When the (010) surface of Ag2SiTe3 [P21/c] (7.3 Å film) is calculated with WC (remark: doubtful: it includes the strain energy of another functional's geometry), the surface energy γ is 0.2 J/m2.

We ran r2SCAN on a (100) slab of TiIrZn2 intermetallic [P2_1/m, no. 11] (slab thickness = 9.9 Å) and found that its surface energy γ is 1.4 J/m2.

When the (010) surface of CaNi2P4 [Fddd] (4.6 Å film) is calculated with r2SCAN, the surface energy γ is 1.0 J/m2.

We ran HSE06 on a (100) slab of zirconium tantalum silicide ZrTaSi [P4/nmm, no. 129] (slab thickness = 7.6 Å) (remark: doubtful: it includes the strain energy of another functional's geometry) and found that its surface energy γ is 2.7 J/m2.

When a (110) slab of HfAgCuIn intermetallic [F-43m, no. 216] (slab thickness = 6.9 Å) is calculated with PET-OMAD-S (machine-learned potential), the surface energy γ is 1.3 J/m2.

When a (010) slab of cesium thallium arsenide Cs2TlAs [P2_1/m, no. 11] (slab thickness = 7.5 Å) is calculated with WC (remark: doubtful: it includes the strain energy of another functional's geometry), the surface energy γ is 0.2 J/m2.

When a (110) slab of AgO8P3 [C2/m, no. 12] (slab thickness = 12.3 Å) is calculated with LDA (remark: doubtful: it includes the strain energy of another functional's geometry), the surface energy γ is 1.6 J/m2.

We ran LDA on a (100) slab of BaRhIrSn2 intermetallic [I-4m2, no. 119] (slab thickness = 6.7 Å) (remark: doubtful: it includes the strain energy of another functional's geometry) and found that its surface energy γ is 1.2 J/m2.

We ran r²SCAN+SOC on a (110) slab of tin mercury sulfide SnHgS2 [P-1, no. 2] (slab thickness = 9.2 Å) (remark: doubtful: it includes the strain energy of another functional's geometry) and found that its surface energy γ is 0.2 J/m2.

When a (100) slab of GeO4Ti [I-4m2, no. 119] (slab thickness = 5.6 Å) is calculated with r2SCAN, the surface energy γ is 0.9 J/m2.

When a (100) slab of CNNbTi [C2/m, no. 12] (slab thickness = 8.7 Å) is calculated with vdW-DF3-opt1 (remark: doubtful: it includes the strain energy of another functional's geometry), the surface energy γ is 1.8 J/m2.

We ran HSE12s on a (100) slab of tetragonal Cl3CsSr (slab thickness = 15.5 Å) (remark: doubtful: it includes the strain energy of another functional's geometry) and found that its surface energy γ is 0.2 J/m2.

We ran SevenNet-0 (machine-learned potential) on a (010) slab of Y2RhSn intermetallic [P2_1/m, no. 11] (slab thickness = 7.7 Å) and found that its surface energy γ is 1.0 J/m2.

We ran optB88-vdW on a (001) slab of PdAg2 intermetallic [Pnma, no. 62] (slab thickness = 4.5 Å) (remark: doubtful: it includes the strain energy of another functional's geometry) and found that its surface energy γ is 1.2 J/m2.

We ran PBEsol on a (110) slab of rubidium potassium gold arsenide RbKAuAs [Ama2, no. 40] (slab thickness = 9.7 Å) and found that its surface energy γ is 0.5 J/m2.

When a (110) slab of Nb4VIr5 intermetallic [P4/mmm, no. 123] (slab thickness = 8.0 Å) is calculated with HSE06 (remark: doubtful: it includes the strain energy of another functional's geometry), the surface energy γ is 3.2 J/m2.